(101) Nb$_5$S$_4$ surface [#87], 12.5 Å thick; DFT (r2SCAN); work function Φ: 3.67 eV
MgNb2Ir3 [P4/mmm], (110) surface, 6.2 Å film; HSE03; work function Φ: 4.40 eV
(100) ZrNbSn surface [#139], 8.0 Å thick; r2SCAN+D3(BJ)-ATM; work function Φ: 4.16 eV
(110) RuCoCu$_2$ surface [#123], 3.5 Å thick; DFT (PBEsol); work function Φ: 4.80 eV
Ta$_4$Nb$_4$Mo, thin film exposing the (110) face, thickness: approx. 14 Å, indexing: ordered cell, substitution: V for outermost Nb; DFT (r2SCAN); work function Φ: 4.56 eV
(0001) La$_2$Pd$_6$P surface [#166], 5.7 Å thick; HISS; work function Φ: 4.45 eV
Au3Cu [P63/mmc], (0001) surface, 11.7 Å film; DFT (PBEsol); work function Φ: 5.27 eV
(010) Ba$_2$IrPdIn$_4$ surface [#38], 9.0 Å thick; r2SCAN+D3(BJ)-ATM; work function Φ: 3.27 eV
(100) Hf$_2$Rh$_2$Au surface [#127], 11.0 Å thick; optB86b-vdW; work function Φ: 4.04 eV
(10$\bar{1}$0) Y$_3$CuAl$_3$Ge$_2$ surface [#189], 6.0 Å thick; DFT (r2SCAN); work function Φ: 3.14 eV
(110) Mg$_3$Sc$_4$Rh surface [#123], 9.2 Å thick; r2SCAN+D3(BJ)-ATM; work function Φ: 3.56 eV
(110) Ag$_2$Cu$_7$ surface [#139], 5.8 Å thick; DFT (PBEsol); work function Φ: 4.70 eV
Cu$_2$TiTe$_3$, substitutional I on the Te site (next to 3 Cu and 2 Ti) in a sheet, doped with 8.33% iodine; DFT (r2SCAN) (remark: doubtful); work function Φ: 4.20 eV
Pt2PdIn4 [R-3m], (10-11) surface, 10.8 Å film; DFT (PBEsol); work function Φ: 4.11 eV
(11$\bar{2}$0) Ti$_2$CAs surface [#166], 6.3 Å thick; hybrid DFT (HSE06); work function Φ: 4.11 eV
(010) Sr$_2$PtZn surface [#38], 8.9 Å thick; DFT (r2SCAN); work function Φ: 2.94 eV
(001) SrMg$_2$Pt surface [#63], 4.1 Å thick; DFT (r2SCAN); work function Φ: 3.18 eV
(100) CaPtGe surface [#44], 10.8 Å thick; hybrid DFT (HSE06); work function Φ: 3.57 eV
(010) Pt$_3$S$_2$Se$_2$Te$_2$ surface [#8], 7.7 Å thick; DFT (r2SCAN); work function Φ: 5.20 eV
(110) MgIr$_2$In surface [#225], 8.9 Å thick; HISS; work function Φ: 4.50 eV
(010) Li$_2$PtO$_3$ surface [#12], 4.5 Å thick; DFT (PBEsol); work function Φ: 4.93 eV
(110) MgZrPtAg surface [#216], 9.3 Å thick; HSE12s; work function Φ: 3.89 eV
Mn3Ga4 [R-3m], (0001) surface, 13.0 Å film; HISS (remark: doubtful); work function Φ: 5.11 eV
TiAl$_3$, thin film exposing the (111) face, thickness t ≈ 9 Å; DFT (PBEsol); work function Φ: 4.43 eV